Calculated properties

compound, symmetry, functional, density of states at the Fermi energy [per eV per atom]
orthorhombic CuY2, Pnma, r²SCAN, 0.80
orthorhombic Au2Mn2Pd7, Imm2, r²SCAN, 0.33